Computed values

r2SCAN, of the electrons alone, at long wavelengths gives monoclinic Ca(N3)2 (calcium azide) (C2/c, monoclinic) a RI of 1.667 and an optical birefringence of 0.483.

r2SCAN, of the electrons alone, at long wavelengths predicts that LiICl4 (P-1) has a RI of 1.980 and an optical birefringence of 0.545.

r2SCAN, of the electrons alone, at long wavelengths predicts that Rb2Th2P3F (R-3m) has a RI of 2.710 and an optical birefringence of 0.949.

r2SCAN, of the electrons alone, at long wavelengths predicts that hexagonal Ca3CoC3N3 (P63/m, hexagonal) has a RI of 2.407 and an optical birefringence of 0.276.

r2SCAN, of the electrons alone, at long wavelengths gives Li3VO4 (P-43m) a RI of 1.746 and an optical birefringence of 0.000.

r2SCAN, of the electrons alone, at long wavelengths predicts that orthorhombic Ti2DyLiO6 (Pmn21, orthorhombic) has a RI of 2.294 and an optical birefringence of 0.147.

r2SCAN, of the electrons alone, at long wavelengths gives cubic Ga3Sc5O12 (Ia-3d, cubic) a RI of 2.070 and an optical birefringence of 0.000.

r2SCAN, of the electrons alone, at long wavelengths predicts that tetragonal KB5C (P4/nmm, tetragonal) has a RI of 2.397 and an optical birefringence of 0.055.

r2SCAN, of the electrons alone, at long wavelengths gives Rb5Lu3F14 (P4/mnc) a RI of 1.426 and an optical birefringence of 0.003.

r2SCAN, of the electrons alone, at long wavelengths gives orthorhombic In2Ca3P4 (Pnnm, orthorhombic) a RI of 2.983 and an optical birefringence of 0.093.

When Sc2Ge2O7 (C2/m) is measured, the refractive index is 1.847. r2SCAN, of the electrons alone, at long wavelengths gives Sc2Ge2O7 (P41212) a RI of 1.972 and an optical birefringence of 0.022.

r2SCAN, of the electrons alone, at long wavelengths predicts that Ba2PdTiO6 (Fm-3m) has a RI of 2.980 and an optical birefringence of 0.000.

r2SCAN, of the electrons alone, at long wavelengths gives triclinic CaZnS4C4N4 (P-1, triclinic) a RI of 1.777 and an optical birefringence of 0.408.

r2SCAN, of the electrons alone, at long wavelengths predicts that monoclinic TiPdSr2O6 (C2/m, monoclinic) has a RI of 2.787 and an optical birefringence of 0.025.

r2SCAN, of the electrons alone, at long wavelengths predicts that tetragonal SrO2 (strontium peroxide) (I4/mmm, tetragonal) has a RI of 1.761 and an optical birefringence of 0.082.

r2SCAN, of the electrons alone, at long wavelengths gives olivine YNaGeO4 a RI of 1.753 and an optical birefringence of 0.044.